Q: What does r2SCAN+rVV10//rev-vdW-DF2 give for the reaction SiH3CH3* → CH3* + SiH3* on Ni/Si-terminated NiSi(111) precovered with 1.9 dmap per nm² (1.54 nm² cell, dmap: 1-dimethylamino-2-propoxide) (remark: the same calculation in rev-vdW-DF2 missed its lab check on clean surfaces' barriers; the layer has a lower arrangement that the search missed; a lower path, on which other bonds change too, may exist)?
A: The reverse reaction barrier with respect to separately adsorbed products is 3.04 eV and the ETS − E(gas-phase reactant) is 1.34 eV.

Q: What does rev-vdW-DF2 give for oxygen loss from adsorbed HCOOH (HCOOH* → CHOH* + O*) on the Ru(0001) slab carrying 1.9 preadsorbed C5H4Me groups per nm² (supercell area of 1.59 nm²) (remark: this method missed its lab check on clean surfaces' barriers; an adsorbed state may be short-lived)?
A: The reverse reaction barrier with respect to separately adsorbed products is 1.26 eV.

Q: What does r2SCAN+rVV10//rev-vdW-DF2 give for the reaction H2* → 2 H* on Ru/Si-terminated CsCl-type RuSi(110) precovered with 14.4 Si per nm² (supercell area of 0.97 nm²) (remark: the same calculation in rev-vdW-DF2 missed its lab check on clean surfaces' barriers; the surface itself rearranges)?
A: The reverse reaction barrier with respect to separately adsorbed products is 1.23 eV.

Q: What does RPBE//rev-vdW-DF2 give for SiH3Cl* ⟶ SiH2Cl* + H* on a 19.1 nm⁻² Ir-precovered, Si-terminated IrSi(011) surface (b < a < c) (supercell area of 1.57 nm²) (remark: an adsorbed state may be short-lived; the saddle is mainly another motion than the bond's breaking)?
A: The reverse reaction barrier with respect to separately adsorbed products is 1.90 eV.

Task: estimate the optB88-vdW//rev-vdW-DF2 result for the decomposition of SiH2I2* to SiH2I* + I* over silicon-terminated tetragonal WSi2(112) with preadsorbed bromine (6.4 atoms/nm²) (supercell area of 1.24 nm²) (remark: the same calculation in rev-vdW-DF2 missed its lab check on clean surfaces' barriers; the surface itself rearranges; the layer rearranges into a higher form than its reference, and a lower one may exist; the layer has a lower arrangement that the search missed).
Answer: reverse reaction barrier with respect to separately adsorbed products 1.59 eV

Q: What does rev-vdW-DF2 give for the dissociation of adsorbed SiH2Cl2 into adsorbed SiH2Cl and Cl on the Br-covered, Si-terminated NbSi2(10-12) surface (6.5 Br nm⁻²) (supercell area of 1.53 nm²) (remark: this method missed its lab check on clean surfaces' barriers; the surface itself rearranges; the layer rearranges into a higher form than its reference, and a lower one may exist; only an estimate, as no saddle converged)?
A: The reverse reaction barrier with respect to separately adsorbed products is 0.77 eV and the ETS − E(gas-phase reactant) is 0.81 eV.

Task: estimate the RPBE//rev-vdW-DF2 result for *Si3H8 decomposition to *SiH3SiH2 + *SiH3 over the Si-terminated (110) facet of Mo3Si already covered by 8.9 Cl adatoms per nm² (supercell area of 1.35 nm²) (remark: the layer rearranges into a higher form than its reference, and a lower one may exist; DFT didn't follow the whole path).
Answer: reverse reaction barrier with respect to separately adsorbed products 0.85 eV and ETS − E(gas-phase reactant) 4.14 eV

Task: estimate the optB88-vdW//rev-vdW-DF2 result for the reaction Ni(CO)* → Ni* + CO* on Ni-terminated δ-Ni2Si(100) (axes b < a < c) precovered with 15.3 Si per nm² (supercell area of 1.05 nm²) (remark: the same calculation in rev-vdW-DF2 missed its lab check on clean surfaces' barriers; the surface itself rearranges; the barrier may be far too high, as the path may not begin at the reactant's lowest pose).
Answer: reverse reaction barrier with respect to separately adsorbed products 0.29 eV

Task: estimate the RPBE//rev-vdW-DF2 result for the reaction O2* → 2 O* on Rh(211) precovered with 1.7 acac per nm² (1.78 nm² cell, acac: acetylacetonate).
Answer: reverse reaction barrier with respect to separately adsorbed products 2.53 eV

Task: estimate the optB88-vdW//rev-vdW-DF2 result for the reaction N2H4* → 2 NH2* on Ir(111) precovered with 3.1 acac per nm² (1.61 nm² cell, acac: acetylacetonate) (remark: the same calculation in rev-vdW-DF2 missed its lab check on clean surfaces' barriers; the layer rearranges into a lower form than its reference; the layer has a lower arrangement that the search missed; the search may have missed a lower arrangement of the layer).
Answer: reverse reaction barrier with respect to separately adsorbed products 0.57 eV

Task: estimate the RPBE//rev-vdW-DF2 result for the reaction SiH3Cl* → SiH3* + Cl* on Si-terminated C54-TiSi2(111) precovered with 5.9 I per nm² (1.36 nm² cell) (remark: the surface itself rearranges; the layer has a lower arrangement that the search missed; the path may rise further; only an estimate, as no saddle converged).
Answer: reverse reaction barrier with respect to separately adsorbed products 0.58 eV

Q: What does optB88-vdW//rev-vdW-DF2 give for BH3* dissociation to BH2* + H* on O/Mo(110) with 10.7 O atoms/nm² (supercell area of 1.12 nm²) (remark: the same calculation in rev-vdW-DF2 missed its lab check on clean surfaces' barriers; the layer rearranges into a higher form than its reference, and a lower one may exist; the layer rearranges into a lower form than its reference; the layer has a lower arrangement that the search missed)?
A: The reverse reaction barrier with respect to separately adsorbed products is 0.31 eV.